Simulation summary

Q: What does r2SCAN, of the electrons alone, at long wavelengths give for K2PdF4 (C2/m)?
A: The n is 1.513 and the birefringence Δn is 0.099.

Q: What does r2SCAN give for InZrS2 (P-3m1)?
A: The crystallographic density D_x is 4.80 g/cm3, the energy relative to the most stable decomposition products is 36 meV atom⁻¹, the E_coh per atom is 4.81 eV/atom and the Fermi-level density of states is 0.42 per eV per atom.

Task: estimate the r2SCAN with independent particles and HSE06's gap, at long wavelengths result for Sr8Al12O21Te2 (Cm).
Answer: long-wavelength birefringence in the independent-particle approximation 0.042 and n(0) (IPA) 1.85

Task: estimate the PBEsol result for TiNb3CuGe (C2).
Answer: mean atomic volume 15.9 Å3/atom

Q: What does r2SCAN+rVV10 give for KGaH4 (I41/amd)?
A: The net magnetic moment μ is 0.00 Bohr magnetons per atom.

Q: What does r2SCAN, from the Fermi surface give for Pa14Ni8Cu42Al (P-6)?
A: The directionally averaged Drude plasma energy is 1.07 eV.

Q: What does HSE06 give for RbBeAs (C2/m)?
A: The electronic contribution to the dielectric constant is 5.22, the min ω_opt(Γ) is 43 cm-1 and the highest optical phonon frequency for q → 0 including the nonanalytic term is 643 cm-1.

Task: estimate the PBEsol result for Bf-TiB.
Answer: smallest principal value of the phonon-limited resistivity tensor at 300 K 8.48 uOhm cm, ρ_max/ρ_min over crystal directions 2.93, resistivity due to phonon scattering at 77 K, calculated with Ziman's formula 0.64 uOhm cm, temperature coefficient of resistivity (TCR) due to electron-phonon scattering at 300 K 0.47 % per K, Drude scattering time τ at 300 K 16.1 fs and DFT-PBEsol intraband plasma frequency 4.60 eV